First-principles data

Task: estimate the r²SCAN result for LaPdAuAl2 in P4/nmm.
Answer: field gradient Vzz (Au) -8.98 ×10²¹ V/m² and field gradient's asymmetry (Au) 0.00

Q: What does r²SCAN give for Rh3Ir2Pd in P4/mmm?
A: The field gradient Vzz (Ir) is 0.06 ×10²¹ V/m², the field gradient's asymmetry (Ir) is 0.00, the quadrupole coupling size (Ir) is 1.12 MHz and the highest NQR line (Ir) is 0.558 MHz.